r²SCAN gives RuCu3Al5 [I-4m2] (+2.4% uniaxial strain along [100]) a unit-cell parameter c of 17.51 Å, a density of 5.051 g/cm^3, a mean NN distance of 2.429 Å, a min. Al–1NN distance of 2.404 Å, a first-shell Al bond distance (max.) of 3.036 Å and a mean lateral strain ε_lat of -0.686 %.